Calculated properties

At the r²SCAN level, the (001) surface of GdFeNi4 (Cmmm) shows a surface energy per unit area of 2.19 J m-2. At the r²SCAN level, a rhombohedral Ba3Tc2O8(11-20) slab (R-3m, No. 166) shows a surface energy per unit area of 0.61 J m-2. According to r²SCAN, a rhombohedral Pr3HoO6(21-31) slab (R-3, No. 148) has a surface energy per unit area of 1.20 J m-2. At the r2SCAN+rVV10 level, a monoclinic Cd2Sn2SbAs3(100) slab (C2, No. 5) shows a surface energy per unit area of 0.67 J m-2. At the r2SCAN+rVV10 level, a monoclinic Cd3Ga2Te6(20-1) slab (C2, No. 5) shows a surface energy per unit area of 0.40 J m-2. According to r²SCAN, the (10-14) surface of ScAl2CON (R-3m) has a surface energy per unit area of 1.79 J m-2. According to r²SCAN, a hexagonal CuAuGa2O4(11-20) slab (P-6m2, No. 187) has a surface energy per unit area of 1.15 J m-2. According to r²SCAN, a triclinic Zn8Ge4Si4BiP15(1-10) slab (P1, No. 1) (remark: may be polar) has a surface energy per unit area of 0.90 J m-2. At the r²SCAN level, the (001) surface of Cu3SbS3 (P212121) shows a surface energy per unit area of 0.37 J m-2. According to r²SCAN, a monoclinic Cu2SnSe2S(13-1) slab (Cc, No. 9) has a surface energy per unit area of 0.34 J m-2. According to r²SCAN, the (100) surface of Zr5Si4 (P41212) has a surface energy per unit area of 2.00 J m-2. At the r²SCAN level, the (0001) surface of HfZr4N (P63/mmc) shows a surface energy per unit area of 1.86 J m-2. At the r2SCAN+rVV10 level, a chalcopyrite CuGaTe2(111) slab (remark: may be polar) shows a surface energy per unit area of 0.61 J m-2. At the r²SCAN level, a tetragonal Fe5Ga2Si(100) slab (I4/mmm, No. 139) shows a surface energy per unit area of 1.73 J m-2. According to r²SCAN, the (010) surface of Cu7AuGa8O16 (C2/m) has a surface energy per unit area of 1.09 J m-2. At the r²SCAN level, a hexagonal MoGa2(11-21) slab (P6222, No. 180) shows a surface energy per unit area of 1.42 J m-2. According to r²SCAN, a hexagonal Sc3Ni2In3(10-11) slab (P-62m, No. 189) (treated as non-magnetic) has a surface energy per unit area of 1.36 J m-2. At the r²SCAN level, a cubic AgPd3S4(100) slab (Pm-3n, No. 223) (remark: perhaps lowered by a distortion) shows a surface energy per unit area of 0.96 J m-2. According to r²SCAN, the (11-1) surface of Cs3PrO3 (C2/m) has a surface energy per unit area of 0.23 J m-2. At the r²SCAN level, a hexagonal Lu5Si3C(21-32) slab (P63/mcm, No. 193) shows a surface energy per unit area of 1.46 J m-2. According to r²SCAN, the (010) surface of ZrTa3N6 (Pmc21) has a surface energy per unit area of 1.70 J m-2. According to r²SCAN, an orthorhombic Ca3PtN(010) slab (Pnma, No. 62) has a surface energy per unit area of 0.82 J m-2. At the r²SCAN level, a rhombohedral Nb2Zn17(0001) slab (R-3m, No. 166) shows a surface energy per unit area of 0.98 J m-2. According to r²SCAN, a hexagonal BaAu4Zn6(20-21) slab (P-6m2, No. 187) has a surface energy per unit area of 0.79 J m-2.